Task: estimate the r2SCAN+rVV10 result for a surface O atom (bonded to H and Si, and to Hf of the adsorbate; level with the adsorbate-free surface's top heavy atom) beside the adsorbed product of the step O-Hf(OEt)3* + H2O → O-Hf(OH)(OEt)2* + EtOH (earlier: Hf(OEt)4 monomer binds at O-H and loses OEt as EtOH) on (101) face of alpha-cristobalite SiO2 carrying 4.9 hydroxyls per square nanometre as single silanols (areal coverage of 0.61 per square nanometer) (remark: the product may have lower forms).
Answer: oxygen–hydrogen bond length 0.97 Å, oxygen–silicon bond length 1.66 Å and oxygen–hafnium bond distance to the adsorbate 2.38 Å